First-principles data

Hf1 La2 O6 Sr1 (space group R-3, rhombohedral)
functional: GGA-PBEsol
calculated band gap: 4.01 eV